DFT results

GaN, F_{N}-Mn_{Ga}, charge -1, spin 5/2, about C1 symmetry, nucleus: Ga with 4 N at 1.92 to 1.95 Å, 3.24 Å from the atom with the most spin
functional: DFT-HSE06
remark: the isotropic part lacks core polarization
isotropic hyperfine parameter a(⁶⁹Ga): 10.1 MHz
axial hyperfine coupling constant b of ⁶⁹Ga (with A∥ = a + 2b): 0.70 MHz